AM05 run on BaSrNiMoO6 in F-43m (remark: doubtful: the cell and its end members may not have kept one structure) finished: E_mix (ref. Ba2NiMoO6 and Sr2NiMoO6, both Fm-3m) = 6.033 meV per atom
GGA-PBEsol run on Na4InBr5 in I4/m, (100) surface, 4.8 Å film finished: CBM depth below vacuum = 2.49 eV
optB88-vdW run on BaPtO3 in P63mc (remark: doubtful: it includes the strain energy of another functional's geometry) finished: formation enthalpy = -1.79 eV atom⁻¹
r²SCAN run on FePSe in P21/c, point defect Si(P), 1 in every 12 substituted finished: a-axis lattice constant = 5.729 Å, unit-cell parameter b = 5.700 Å, lattice constant c = 5.778 Å, doped-site bond distance d_avg, averaged over the 4 nearest neighbours = 2.351 Å, relative change in volume per atom = 0.280 %
HSE06 run on (10-10) MnIr3Al2 surface in P-3m1, 11.0 Å slab finished: electronic density of states near the Fermi level (within about 0.2 eV) = 0.226 states/eV per atom, spin polarisation of the electronic states near the Fermi level = 28.48 %, largest local magnetic moment (spin contribution) = 4.034 Bohr magnetons
GGA-PBEsol run on K2LiSb in Cmcm, point defect Zn(Li), 1 in every 8 substituted (remark: doubtful) finished: substitution energy = 1.01 eV
LDA run on NiAgCu2 in R3m (remark: doubtful) finished: total magnetic moment per atom = 0.00 μB/atom
r²SCAN run on Li3LaAu4 in C2/m finished: theoretical E_gap = 0.00 eV
SevenNet-0 (machine-learned potential) run on ordered Fe3Si0.75Ge0.25 in Pm-3m finished: modulus of rigidity (Hill average) = 48.05 GPa, modulus of elasticity (Hill average) = 132.2 GPa, highest Γ-point phonon frequency of the simulation cell = 330.7 cm⁻¹, E_mix (ref. Fe3Ge and Fe3Si, both Fm-3m) = -1.643 meV per atom, Poisson's ratio (Voigt–Reuss–Hill average) = 0.375, polycrystalline longitudinal sound velocity = 5.609 km/s
r²SCAN run on CaInAlF6 in P312, point defect Cu(Ca), 1 in every 6 substituted finished: net μ_spin per cell = 1 Bohr magnetons, largest local magnetic moment (spin contribution) = 0.779 Bohr magnetons
HISS run on (11-20) ordered NaTaSe0.5S1.5 surface in P3m1, 8.5 Å slab (remark: doubtful: it includes the strain energy of another functional's geometry) finished: surface formation energy = 1.16 J m-2
MS0 run on Hf2ZrVN4 in R3m, point defect Sc(Hf) (site 2 of 2), 1 in every 8 substituted (remark: doubtful: the cells may differ in a second way, such as a distortion that only some of them made, so their differences needn't come from the stated change) finished: electronic density of states near the Fermi level (within about 0.4 eV) = 0.347 states/eV per atom
r2SCAN+D3(BJ) run on TiPdAu6 in C2/m, point defect Cd(Pd), 1 in every 4 substituted finished: electronic density of states near the Fermi level (within about 0.4 eV) = 0.524 states/eV per atom
HSE06 run on (11-20) CuSiAsS surface in R3m, 7.5 Å slab finished: CBM depth below vacuum = 4.54 eV
MS1 run on BaSr2O in Fd-3m, point defect O(i)⁰, 32-atom cell, chemical potentials of the pure elements (remark: doubtful: it includes the strain energy of another functional's geometry) finished: E_f = -5.69 eV
r²SCAN run on ordered Ta0.5Nb1.5C in Pmc21 finished: transverse acoustic velocity vT in polycrystalline form = 3.759 km/s, θD from the mean sound velocity = 516.5 K